Calculated properties

NiDyGe3 (space group Cmmm)
functional: r2SCAN
CIE 1976 lightness: 79
a* value: 0.00
b* value: 4
C* value in CIELAB color space: 4